DFT results

formula; space group; case; theory; remark; result
monoclinic barium tantalum nitride (Ba2TaN3); C2/c; (010) surface plane; DFT-r2SCAN; on (010), next to Ba and N; "barrier to splitting adsorbed H2 in r2SCAN 0.05 eV; transition-state energy for splitting H2 in r2SCAN -0.07 eV; energy of H2's fragments side by side in r2SCAN -0.58 eV"
rhombohedral lanthanum neodymium oxide (LaNdO3); R3c; O vacancy; the study of a defect in HSE06 (with r²SCAN's lattice and size correction); 4f levels left out; "defect's donor level by HSE06, below the conduction-band bottom 1.14 eV; defect's acceptor level by HSE06, above the valence-band top 4.88 eV; distance of the anion vacancy's deepest level from a band edge, by HSE06 2.19 eV"